α-cristobalite SiO2(101) with 4.9 NH2 per nm², etch step (*O)3Si(NH2) + HF(g) + NH3(g) → (*O)2SiF(NH2) + *OH + NH3(g) (HF breaking the Si-O back bond, with NH3 as the proton's relay), 1.63 nm² cell by transition-state theory on HSE06-D3(BJ)//r2SCAN+rVV10 (remark: r2SCAN+rVV10 missed its lab check on barriers; the products lie above the transition state; the surface is metastable, as it has a lower form) -> log10 of the elementary-step rate constant in s⁻¹ from the adsorbed state at T = 25 °C -7.3, log10 of the elementary-step rate constant in s⁻¹ from the adsorbed state at T = 250 °C 0.8, log10 of the elementary-step rate constant in s⁻¹ from the adsorbed state at T = 600 °C 5.1